{"compound": "polar orthorhombic Hf0.5Zr0.5O2 whose cation sites are 3.12% Al and 3.12% Ga, with 1.56% of the O sites vacant to compensate", "system": "stress-free, single Hf15Zr15AlGaO63 special quasirandom structure, lowest-barrier path found without constraints for polarization reversal in 32 formula units", "method": "r2SCAN+rVV10", "volume per cation site (at the transition state) [Å³]": 33.42, "calculated band gap (at the transition state) [eV]": 4.03}
{"compound": "a-In-Ga-O (cation ratio In:Ga = 1:1)", "system": "O atom (bonded to 4 In at 2.19 to 2.38 Å), sample 3, generated by quenching, no defect introduced", "method": "r²SCAN", "remark": "such values missed their lab check; a learned potential made the glass", "quadrupole coupling C_Q of ¹⁷O [MHz]": -1.42, "field-gradient asymmetry η": 0.79}
{"compound": "the gas-phase dissociation BOBr⁺ → BBr⁺ + O", "method": "ωB97M-V//ωB97X-D3(BJ)", "remark": "not checked against measurements", "dissociation energy at 0 K [eV]": 5.97}
{"compound": "B/Ru(0001) (single adatom)", "method": "RPBE", "remark": "not checked against measurements", "adsorption energy from the free atom (negative if bound) [eV]": -6.002}
{"compound": "wurtzite AlN doped with Zr (12.5% of cation sites), charge-compensated by cation vacancies (4.17% of cation sites)", "system": "fully relaxed, single Al40Zr6N48 SQS, single domain", "method": "r²SCAN", "remark": "the same calculation in r2SCAN+rVV10 missed its lab check", "piezoelectric constant d33 [pm/V]": 11.4, "piezoelectric constant d31 [pm/V]": -3.8, "piezoelectric constant d15 [pm/V]": -2.3, "piezoelectric constant d33,f of a clamped film (along c) [pm/V]": 8.31}
{"compound": "tetragonal (P42/nmc) HfO2", "system": "stress-free", "method": "PBEsol", "remark": "the same calculation in r2SCAN+rVV10 missed its lab check", "energy relative to the polar Pca21 phase [meV per formula unit]": 75.3}
{"compound": "hydrogenated amorphous silicon-carbon alloy (a-SiC:H) with 42 at.% H (model composition Si40C44H60)", "system": "reaction Si-Si + H2 → Si-H + H-Si of one molecule with one Si-Si bond, at one 2.4 Å bond picked as typical, with the attacked Si bonded to 3 C and 1 Si, and the leaving Si to 1 H, 1 C and 2 Si at angles of 106°, 107° and 115° to the bond", "method": "r2SCAN on r2SCAN+rVV10 geometries", "remark": "the same calculation in r2SCAN+rVV10 missed its lab check on reaction energies; the glass is a bond-switching model", "reaction energy (from the free gas and the empty glass, negative if favourable) [eV]": 0.95}
{"compound": "stepped H-covered Si(001)-(2×1) with SB steps of the rebonded type", "system": "reaction H* + H* → H2(g) (recombinative desorption) at two neighbouring rebonded atoms at a step's foot (Si-H and Si-H), 4.73 nm² supercell", "method": "transition-state theory on rev-vdW-DF2//r2SCAN+rVV10", "remark": "r2SCAN+rVV10 missed its lab check on barriers", "log10 of the rate constant of crossing the barrier in s⁻¹ (400 °C)": -1.3, "log10 of the rate constant of crossing the barrier in s⁻¹ (600 °C)": 2.3, "log10 of the rate constant of crossing the barrier in s⁻¹ (800 °C)": 4.5, "log10 of the rate constant of crossing the barrier in s⁻¹ (1000 °C)": 6.1}
{"compound": "TiN(111) ending in a complete oxygen layer at the would-be nitrogen sites, with every third O atom bonded to H", "system": "H2 adsorbed, surface cell area 0.93 nm²", "method": "r2SCAN+rVV10", "change in the cell's dipole moment on adsorption (positive if its positive end points outward) [e Å]": -0.01, "change in work function on adsorption [eV]": 0.02, "zero-point correction to the adsorption energy [eV]": 0.06, "harmonic entropy of adsorption (250 °C, 1 bar) [J/(mol K)]": -71}
{"compound": "bare (0001)-oriented α-Al2O3 substrate", "system": "ordered monolayer of the amine C18H39N (R-NH2 → RNH2*, R = octadecyl), areal density 2.56 nm⁻², 1-molecule supercell", "method": "rev-vdW-DF2", "remark": "this kind of calculation missed its lab check; such changes were mostly too negative", "change in work function on coating (the step in the vacuum level, with no band bending) [eV]": -1.72}
{"compound": "amorphous InGaZnO4 of low density (4.75 g/cm³)", "system": "24 Zn atoms, defect-free, quenched sample 8", "method": "r²SCAN", "remark": "such values missed their lab check; a learned potential made the glass", "mean size of the quadrupole coupling C_Q of ⁶⁷Zn (over all) [MHz]": 32.3, "mean size of the quadrupole coupling C_Q of ⁶⁷Zn (over the 5 bonded to 3 O) [MHz]": 50.1, "mean size of the quadrupole coupling C_Q of ⁶⁷Zn (over the 17 bonded to 4 O) [MHz]": 27.6}
{"compound": "amorphous oxide with a metal composition of In:Ga:Zn = 1:1:4", "system": "O atom (of a hydroxyl; neighbours Zn at 2.02 Å (which has 4 O), Zn at 2.09 Å (4 O), In at 2.27 Å (5 O); H at 0.982 Å; 0.98 Å from the defect) at an O vacancy holding two H (charge +2; as one H on metal and a hydroxyl; the missing O was bonded to 1 In and 3 Zn; nearest metals Zn at 1.9 Å, Zn at 2.0 Å, Zn at 2.4 Å, In at 2.6 Å and Ga at 3.1 Å)", "method": "r²SCAN", "remark": "such values missed their lab check; a learned potential made the glass", "quadrupole coupling C_Q of ¹⁷O [MHz]": -5.43, "field-gradient asymmetry η": 0.11}
{"compound": "wurtzite-structure AlN with 6.25% anion-site occupancy by oxygen and 2.08% charge-compensating metal-site vacancies", "system": "(0001) film at 0% biaxial strain, Al47N45O3 cell, single domain", "method": "LDA", "remark": "not checked against measurements", "piezoelectric constant e33 [C/m²]": 1.61, "piezoelectric constant e31 [C/m²]": -0.72, "piezoelectric constant e15 [C/m²]": -0.37, "piezoelectric constant e31,f of a clamped film [C/m²]": -1.22}
{"compound": "electron-induced dipolar dissociation of gaseous SiHBrI2 into H⁻ and SiBrI2⁺", "method": "r2SCAN-D4//ωB97X-D3(BJ)", "remark": "not checked against measurements", "thermochemical threshold energy at 0 K [eV]": 10.12}
{"compound": "Zn_Mo substitutional defect in the outermost plane of the stepped Mo(321) facet", "method": "r2SCAN+rVV10 on rescaled rev-vdW-DF2 geometries", "remark": "the same calculation in rev-vdW-DF2 missed its lab check on pure metals", "substitution energy (Zn taken from solid Zn, Mo returned to solid Mo) [eV]": -0.89, "segregation energy (from the like site 4.0 Å deep, negative if this site is favored) [eV]": -1.43}
{"compound": "RhCl2* dissociation to RhCl* + Cl* on the RhAl(110) surface exposing both Al and Rh", "method": "harmonic transition-state theory on optB88-vdW//rev-vdW-DF2", "remark": "the same calculation in rev-vdW-DF2 missed its lab check on barriers", "log10 of the forward rate constant in s⁻¹ (200 °C)": 9.6, "log10 of the forward rate constant in s⁻¹ (300 °C)": 10.2, "log10 of the forward rate constant in s⁻¹ (400 °C)": 10.6, "log10 of the backward rate constant in s⁻¹ (300 °C, per site at unit coverages)": 11.5}
{"compound": "excess K atom dissolved in OSG (SiCOH) with 1 methyl : 3 Si", "system": "EF halfway between the valence and conduction band edges", "method": "r2SCAN+rVV10 on r2SCAN geometries", "remark": "not checked against measurements; the glass is a bond-switching model", "most stable charge state [e]": 1}
{"compound": "amorphous In-Ga-Zn oxide (In:Ga:Zn = 3:1:1)", "system": "O vacancy holding one H (charge 0; as H on metal; the missing O was bonded to 4 In; nearest metals In at 2.1 Å, In at 2.1 Å, In at 2.6 Å, In at 2.6 Å and In at 2.9 Å)", "method": "LAK on r2SCAN geometries", "remark": "not checked against measurements; a learned potential made the glass; it may ionize in a larger cell; this form is never the stable one in HSE06", "standard deviation of the whole ESR pattern from In, Ga and H hyperfine splittings [mT]": 478.2, "standard deviation of the whole ESR pattern from In, Ga and H hyperfine splittings (without the nucleus that adds most) [mT]": 54.0, "participation ratio of the spin (as a share of a cell of about 170 atoms)": 0.037}
{"compound": "the gas-phase dissociative electron attachment e⁻ + HfCpF2 → HfCpF + F⁻", "method": "ωB97M-V//ωB97X-D3(BJ)", "remark": "not checked against measurements; spin-contaminated", "thermochemical threshold energy at 0 K [eV]": 3.35}
{"compound": "N at the coincidence interface of Mo(110) with N-terminated wurtzite AlN(000-1)", "system": "solute coverage 1 atom per 0.84 nm², 6:5 coincidence cell, 19.5° rotation, AlN strained 1.4% and -0.6%", "method": "r²SCAN", "remark": "not checked against measurements; an idealized interface, with no sites tried inside the AlN", "segregation energy from an interstitial site in bulk Mo (negative if bound) (most stable site) [eV]": -1.62}
{"compound": "freestanding GaN thin film with (11-20) orientation and 10 cation layers derived from the wurtzite structure (P63mc)", "system": "surface loading of 3 HF for every 29 Å² of each face", "method": "r2SCAN on r2SCAN+rVV10 geometries", "remark": "not checked against measurements; some molecules are loosely bound and turn easily; sensitive to the arrangement of H", "magnitude of the difference between its faces' vacuum levels [eV]": 1.27}
{"compound": "gas-phase dissociative ionization e⁻ + SiMe2(NHMe) → SiMe(NHMe)⁺ + CH3 + 2 e⁻", "method": "PBE0-D3(BJ)//ωB97X-D3(BJ)", "remark": "not checked against measurements", "thermochemical threshold energy at 0 K [eV]": 9.73}
{"compound": "gaseous AlHBr2", "system": "name: dibromohydridoaluminium", "method": "ωB97X-D3(BJ)", "Al-H distance [Å]": 1.561, "Al-Br distance (center to ligand) [Å]": 2.232, "Br-Al-Br angle [degrees]": 118, "Br-Al-H angle [degrees]": 121}
{"compound": "amorphous In-Zn oxide (In:Zn = 2:1)", "system": "O atom (bonded to 4 In; 3.94 Å from the defect) at an O vacancy holding one H (charge +1; as H on metal; the missing O was bonded to 2 In and 2 Zn; nearest metals In at 2.1 Å, Zn at 2.2 Å, Zn at 2.6 Å, In at 2.6 Å and Zn at 3.3 Å)", "method": "HSE06 on r2SCAN geometries", "remark": "such values missed their lab check; a learned potential made the glass", "quadrupole coupling C_Q of ¹⁷O [MHz]": 3.47}
{"compound": "LaAlSi2", "space_group": "P-3m1", "system": "r2SCAN structure", "method": "r2SCAN + spin-orbit coupling", "product ρλ of resistivity and mean free path (constant mean free path, along a) [×10⁻¹⁶ Ω m²]": 16.9, "product ρλ of resistivity and mean free path (constant mean free path, along c) [×10⁻¹⁶ Ω m²]": 138, "product ρλ of resistivity and mean free path (constant mean free path, from the conductivity's mean over directions) [×10⁻¹⁶ Ω m²]": 23.9}
{"compound": "gas-phase reaction SnPh4 → SnPh3 + Ph", "method": "r2SCAN-D4//PBE0-D3(BJ)", "remark": "not checked against measurements", "bond dissociation enthalpy at 298 K [kJ/mol]": 297.6}
{"compound": "thermal ALD of WSi2 on Si-terminated tetragonal WSi2(112) from W((CH3)3CN)2(N(CH3)2)2, then SiH4, then H2", "system": "doses: 10 Pa for 2 s then 100 Pa for 10 s then 100 Pa for 10 s, with 5 s purges", "method": "a mean-field microkinetic model on r2SCAN+rVV10//rev-vdW-DF2 (worse than guessing on published processes)", "remark": "this model missed its lab check; growth from the precursor alone may be false; the model has no sink for the precursor's carbon, so any that stays limits growth; saturation is unsure, as dense layers rebuild the surface; no growth of WSi2, with solid Si3N4 favoured; that may be false, as this functional puts deposition too far uphill; not yet steady", "net Si growth per cycle (200 °C) [atoms/nm²]": 0.00, "net W growth per cycle (200 °C) [atoms/nm²]": 0.00, "net Si growth per cycle (300 °C) [atoms/nm²]": 0.030, "net W growth per cycle (300 °C) [atoms/nm²]": 0.015}
{"compound": "indium-doped wurtzite GaN (33.3% of cation sites)", "system": "stress-free, single Ga32In16N48 special quasirandom structure, lowest-barrier path found without constraints for polarization reversal in 48 formula units", "method": "r2SCAN+rVV10", "remark": "not checked against measurements", "switching barrier [meV per formula unit]": 112.9}
{"compound": "wolfram (W)", "space_group": "Im-3m", "system": "O bound to a monovacancy, O neighboring 5 W, incl. vacancy formation, μ_O from O2(g)", "method": "RPBE on rescaled r2SCAN geometries", "remark": "not checked against measurements", "solution energy (without zero-point energy) [eV]": 1.38, "solution energy (with zero-point energy from r2SCAN) [eV]": 1.40}
{"compound": "amorphous oxide with a metal composition of In:Ga:Zn = 2:1:3", "system": "O atom (bonded to 1 In, 1 Ga and 2 Zn at 1.87 to 2.45 Å), sample 2, generated by quenching, no defect introduced", "method": "r2SCAN with semicore states", "remark": "such values missed their lab check; a learned potential made the glass; the sign means little, as η is near 1", "quadrupole coupling C_Q of ¹⁷O [MHz]": -4.41}
{"compound": "the gas-phase reaction Sb(NEt2)3 → Sb(NEt2)2 + NEt2", "method": "PBE0-D3(BJ)", "remark": "not checked against measurements", "bond dissociation enthalpy at 298 K [kJ/mol]": 215.2, "reaction entropy at 298 K and 1 bar [J/(mol K)]": 217}
{"compound": "O-deficient site (V_O) with added N close to the a-HfO2/a-In3GaZn2O8 interface", "system": "a-HfO2 side of interface 2, d = 0.0 Å", "method": "r²SCAN", "remark": "one site in one model; a metastable level in HSE06; the glass itself may hold the carrier; the same calculation in HSE06 missed its lab check", "transition level above valence band of amorphous In3GaZn2O8 (0/-1) [eV]": 0.87}